Simulation summary

We ran rev-vdW-DF2 on loss of one Cl atom from adsorbed AlCl₄ to the surface, forming AlCl₃* and Cl*, on Al-terminated CuAl₂(001) (θ phase) and found that its dTS(Al-Cl), breaking bond is 3.85 Å, its ν‡ (magnitude of the imaginary frequency, fixed slab) is 43 cm^-1, its net Bader charge on the adsorbate in the activated complex is -1.97 e and its change in forward activation energy on including zero-point energy is -0.01 eV.
When the elementary step *Al(Me-amd)Cl₂ → *Al(Me-amd)Cl + *Cl on IrAl(110) (Al/Ir-terminated) (Me-amd: N,N'-dimethylacetamidinate) is calculated with rev-vdW-DF2, the dTS(Al-Cl), breaking bond is 3.14 Å, the ν‡ (magnitude of the imaginary frequency, fixed slab) is 59 cm^-1, the net Bader charge on the adsorbate in the activated complex is -0.09 e and the change in forward activation energy on including zero-point energy is -0.04 eV.
We ran rev-vdW-DF2 on the loss of a single Cl ligand (Al(acac)Cl₂* → Al(acac)Cl* + Cl*) on RhAl(110) with mixed Al/Rh termination (acac: acetylacetonate) and found that its dTS(Al-Cl), breaking bond is 2.31 Å, its ν‡ (magnitude of the imaginary frequency, fixed slab) is 56 cm^-1, its net Bader charge on the adsorbate in the activated complex is -1.16 e and its change in forward activation energy on including zero-point energy is -0.02 eV.
We ran rev-vdW-DF2 on the reaction Al(N(CH3)2)Cl2* → Al(N(CH3)2)Cl* + Cl* on Al/Sc-terminated Al3Sc(111) and found that its dTS(Al-Cl), breaking bond is 2.74 Å, its ν‡ (magnitude of the imaginary frequency, fixed slab) is 60 cm^-1, its net Bader charge on the adsorbate in the activated complex is -0.96 e and its change in forward activation energy on including zero-point energy is -0.04 eV.
When the decomposition of chemisorbed or physisorbed Al(CH₂CHCH₂)Cl₂ to surface-bound Al(CH₂CHCH₂)Cl and Cl on Al/Ni-terminated NiAl(110) is calculated with rev-vdW-DF2, the dTS(Al-Cl), breaking bond is 4.14 Å, the ν‡ (magnitude of the imaginary frequency, fixed slab) is 3 cm^-1, the net Bader charge on the adsorbate in the activated complex is -0.47 e and the change in forward activation energy on including zero-point energy is -0.02 eV.